* ZrS2I2 (space group P-1, triclinic): PET-OMAD-S+D3(BJ) (machine-learned potential) shear modulus (Hill average) 13.03 GPa, Young's modulus (Hill average) 32.74 GPa, Poisson's ratio (Hill average) 0.256
* CaPtH4 (space group Immm), (100) surface, 7.7 Å film: r2SCAN electron affinity 3.48 eV
* SrScSn (space group P4/nmm, tetragonal), (100) facet, d_slab = 11.9 Å: HSE06 calculated band gap 0.00 eV
* RbKSe5 (space group Cm), (010) surface, 8.4 Å film: r2SCAN+D3(BJ) electron affinity 3.02 eV